DFT results

We ran r2SCAN ΔSCF on r2SCAN+rVV10 geometries on a surface Co atom (bonded to 7 Si, and to 2 C of the adsorbate; 0.4 Å below the adsorbate-free surface's top heavy atom) beside intact adsorbed CpH on clean CoSi2(111) with the surface stacking sequence Si/Co/Si (surface coverage 0.91 nm⁻²) (remark: its lab check passed, but had no case like this) and found that its Co 2p3/2 CLS relative to the substrate component is -0.10 eV, its initial-state contribution to the Co 2p3/2 core-level shift relative to the substrate peak is 0.01 eV and its ΔBE_final(Co 2p3/2) vs. substrate peak is -0.11 eV.
We ran PBEsol ΔSCF on r2SCAN+rVV10 geometries on a surface Co atom (bonded to 9 Co, and to Cl of the adsorbate; level with the adsorbate-free surface's top heavy atom; one of 6 alike) beside reacted Si(nPr)Cl3 (split into C3H7ClSi (on Co) and 2 × Cl (on Co)) on bare Co(0001) (coverage 1.19 per nm²) (remark: its lab check passed, but had no case like this; other products may be lower; about the mean of a spin-split line) and found that its Co 2p3/2 CLS relative to the substrate component is -0.22 eV.